Calculated properties

CrTi2O5 in Cmmm
functional: r2SCAN+U
largest local moment: 2.83 Bohr magnetons
μ_0M_s: 0.00 T
FM stabilisation energy against the most favourable competing order: -249 meV per magnetic atom

cubic Na₃GdO₃ in No. 221
functional: r2SCAN
remark: the magnetic order is undecided
largest local moment: 6.87 Bohr magnetons
μ_0M_s: 0.79 T
FM stabilisation energy against the most favourable competing order: 0.0 meV per magnetic atom

trigonal Os₂SbO₆ in No. 162
functional: r2SCAN+rVV10
largest local moment: 0.88 Bohr magnetons
μ_0M_s: 0.00 T
magnitude of the spin polarisation of the Fermi-level density of states: 0.0 %
FM stabilisation energy against the most favourable competing order: -11 meV per magnetic atom

Sr2MnReO6 in R-3
functional: r2SCAN+U
largest local moment: 4.13 Bohr magnetons
μ_0M_s: 0.37 T
magnitude of the spin polarisation of the Fermi-level density of states: 100 %
FM stabilisation energy against the most favourable competing order: 56 meV per magnetic atom
measured: Sr2MnReO6 (double perovskite, P21/c): saturation moment per atom = 0.28 μB (4.2 K, at 5 T)

Fe4O5 in C2/m
functional: r2SCAN+U
largest local moment: 3.81 Bohr magnetons
μ_0M_s: 0.00 T
FM stabilisation energy against the most favourable competing order: -116 meV per magnetic atom

cubic PbFe₃Ti₄O₁₂ in No. 204
functional: r2SCAN+U
largest local moment: 3.43 Bohr magnetons
μ_0M_s: 0.00 T
FM stabilisation energy against the most favourable competing order: -1 meV per magnetic atom

orthorhombic CmIrAl in No. 62
functional: r2SCAN
largest local moment: 6.78 Bohr magnetons
μ_0M_s: 0.00 T
magnitude of the spin polarisation of the Fermi-level density of states: 0.0 %
FM stabilisation energy against the most favourable competing order: -10 meV per magnetic atom

tetragonal FeSbO₄ (iron antimonate) in No. 88
functional: r2SCAN+U
largest local moment: 4.03 Bohr magnetons
μ_0M_s: 0.00 T
FM stabilisation energy against the most favourable competing order: -76 meV per magnetic atom